## amorphous Si₃N₄ with one added Ge atom, total charge +4, E_F halfway between the band edges, sample mean over cells with the metal at each cell's lowest-energy site
r2SCAN+rVV10 on r2SCAN geometries results
remark: not checked against measurements; a learned potential made the glass; the guest binds to a flaw of the glass in some cells
solution energy (against bulk Ge): 6.86 eV
solution energy (against a free Ge atom): 2.80 eV

## amorphous WN with one added Li atom, largest interstitial voids as initial sites, relaxed, arithmetic mean over sites
PBEsol on r2SCAN geometries results
remark: not checked against measurements; a learned potential made the glass
solution energy (against bulk Li): -1.25 eV

## interstitial K atom in OSG (SiCOH) with two methyl groups per three Si atoms, total charge +1, E_F halfway between the band edges, sample mean over cells with the metal at each cell's lowest-energy site
HSE06 on r2SCAN geometries results
remark: not checked against measurements; the glass is a bond-switching model
solution energy (against a free K atom): -2.86 eV

## NiSi (Pnma), N trapped at a vacancy of Ni, N next to 3 Si and 1 Ni, including the vacancy's formation, N taken from NH3 with release of H2, removed Ni referred to the pure element
r2SCAN+rVV10 on rescaled r2SCAN geometries results
remark: not checked against measurements
solution energy (without zero-point energy): 2.90 eV
solution energy (with zero-point energy from r2SCAN): 2.49 eV